First-principles data

formula & space group & case & theory & remark & conduction-band effective mass [m0] & experiment \\
\hline
Al3GaO4 & C2, monoclinic & ε_biax = +1% in the (001) plane & PBEsol & doubtful & 0.88 & - \\
Al4SiC4 & P63mc & at 1.5 GPa & r2SCAN & - & 0.33 & - \\
CsRbMgI4 & Cmmm, orthorhombic & - & r2SCAN+rVV10 & - & 0.46 & - \\
MgZn3S4 & P-43m, cubic & - & HSE06 & - & 0.21 & - \\
CsCuBr2 & P4/nmm, tetragonal & - & PBEsol+D3(BJ) & - & 0.46 & - \\
GeClI & Pnma & on the lattice of SnClI & GLLB-SC & - & 0.52 & - \\
Be2ZnCd5S8 & C2, monoclinic & - & PBEsol & - & 0.18 & - \\
C12H12N2Te2 & P-1, triclinic & under an applied pressure of 2 GPa & r2SCAN & - & 0.94 & - \\
C4Cl4S3 & P-1, triclinic & under an applied pressure of 1 GPa & LDA & - & 1.06 & - \\
C4H7I2NS2 & Cc, monoclinic & under an applied pressure of 10 GPa & HSE06+D3(BJ) & - & 2.10 & - \\
InS (indium(II) sulfide) & Pnnm, orthorhombic & uniaxial strain ∥ [001]: +1.5% & TASK & - & 0.57 & unstrained InS (orthorhombic, Pnnm): electron mass 0.4 m_e \\
CsY2TlTe4 & P-6m2, hexagonal & +2.4% equibiaxial strain in (0001), other strain components zero & HSE06 & - & 0.55 & - \\
K2SeCl2Br4 & I4/m, tetragonal & - & r2SCAN & - & 0.52 & - \\
AgBi3O6 & P2/m, monoclinic & lattice fixed to that of CuBi3O6 & mBJ & doubtful & 1.75 & - \\
C3H5AuClN & P21/m, monoclinic & under an applied pressure of 8 GPa & r2SCAN+D3(BJ) & - & 1.52 & - \\
Si3Ge2Sn & I-4m2, tetragonal & - & OFR2 & - & 0.29 & - \\
ZrGe4SiN8 & I-4, tetragonal & - & r2SCAN & - & 0.28 & - \\
MgGeO3 (magnesium metagermanate) & R3, rhombohedral & R3 site ordering, fraction of unlike pairs = 88% & PBEsol & - & 0.31 & - \\
C14H22CuN4 & P-1 & - & PBEsol+SOC & doubtful & 4.94 & - \\
C4H5N3O2 & P1 & +1% uniaxial strain along [010] & HSE06+D3 & doubtful & 2.67 & - \\
wurtzite cadmium(II) selenide & - & strained +4.5% in shear between [0001] and [11-20] & r2SCAN & - & 0.10 & unstrained CdSe (wurtzite, P63mc): electron mass 0.13 m_e (300 K) \\
C4H10N2O4 & Pccn, orthorhombic & +2% equibiaxial strain in (010), other strain components zero & r2SCAN+D3(BJ)-ATM & doubtful: the cell isn't fully relaxed & 2.75 & - \\
Mg2CuScSe4 & I-4, tetragonal & under an applied pressure of 6 GPa & HSE06 & doubtful & 0.87 & - \\
Na6PO5Br & F-43m, cubic & - & SG4 & - & 0.42 & - \\